Computed values

PBEsol+DMFT gives the Ti-Co compound TiCo8 (No. 139) (-0.8% axial strain in the [001] direction) a maximum PM-phase persistent d-shell moment of 0.562 μ_B, a maximum instantaneous local moment of a d shell of 1.608 μ_B and a ratio of the quasiparticle effective mass to the band mass of 1.876.

HSE06 gives MoPtGe (molybdenum platinum germanide) (No. 62) a density of electronic states g(E) within roughly 0.4 eV on either side of the Fermi level of 0.443 states/eV per atom.